## Bi3 Sb1 Te6 (space group P2_1/m), (10-2) surface
r2SCAN+rVV10 results
surface formation energy: 0.20 J/m2